formula, symmetry, system, method, cell volume per atom [Å3/atom]
Mg6Pd2Cu, P-3m1, -, DFT (r2SCAN), 17.4
Ga₄NP₃, Amm2, -, DFT-PBEsol, 17.7
La3Ga2, I4/mmm, +3% biaxial strain in the (001) plane, DFT (r2SCAN), 28.5
Sr₂Ru₄Si₂AsP, Amm2, -2% [010] uniaxial strain, r²SCAN+D3(BJ), 17.8